| formula | space group | theory | result |
|---|---|---|---|
| ordered RuGe0.5Si0.5 | P4/mmm | r²SCAN | atomic volume 13 Å3/atom |
| Li2CeCoO4 | I-42m | r2SCAN+U | nearest-neighbour bond length d(Li–O) 1.95 Å; nearest-neighbour bond length d(Co–O) 1.97 Å; nearest-neighbour bond length d(Ce–O) 2.20 Å |
| ordered Hg0.5Cd0.5Te | R3m | r2SCAN+rVV10 | band gap pressure coefficient 57.9 meV/GPa; calculated hydrostatic deformation potential of the gap (dE_g/dlnV) -2.49 eV; calculated volume deformation potential of the minimum direct band gap -2.49 eV; bulk modulus under hydrostatic loading 43.0 GPa |
| K7O2Br3 | I4/mmm | r2SCAN+rVV10 | Bader volume averaged over K sites 22.1 Å^3; Bader volume averaged over O sites 20.1 Å^3; Bader volume averaged over Br sites 49.1 Å^3 |
| Zr3TaN4 | R-3m | r²SCAN | n(Zr 4d) per atom summed over filled states 2.5; zirconium 4d band centre (filled states only, Fermi level at zero) -4.37 eV; n(Ta 5d) per atom summed over filled states 3.3; tantalum 5d band centre (filled states only, Fermi level at zero) -4.61 eV; n(N 2p) per atom summed over filled states 4.1; nitrogen 2p band centre (filled states only, Fermi level at zero) -5.77 eV |
| YVB4 | Pbam | r²SCAN | stiffness coefficient c11 504 GPa; stiffness coefficient c12 73.3 GPa; stiffness coefficient c13 98.8 GPa; stiffness coefficient c22 505 GPa; stiffness coefficient c23 107 GPa; stiffness coefficient c33 370 GPa |
| SrGa2I8 | C2/m | r2SCAN+rVV10 | hole effective mass along a direction 10° from [101] 2.3 m_0; hole effective mass along a direction 26° from [10−1] 3.8 m_0; hole mass along the b-axis 6.7 m_0 |
| CsAgCdF6 | Imma | r2SCAN+SOC | spin-orbit-induced spin splitting in the valence band 0.00 meV; VB spin-splitting coefficient α 0.00 eV Å; CB spin splitting 0.00 meV; spin-splitting coefficient α_CB 0.00 eV Å |